Task: estimate the DFT-r2SCAN result for FeNiSi4 in P4/mmm, tetragonal (species: H2S).
Answer: energy release (−ΔE) on reactive uptake of H2S 0.84 eV per molecule and H2S mass uptake (step 1) 22.5 %